First-principles data

compound	symmetry	system	theory	V/N [Å^3/atom]
GaIn3As2Sb2	P3m1	-	PBE	31
Ca2AuAs	Fm-3m	under biaxial strain of -3% in the (110) plane	PBE	23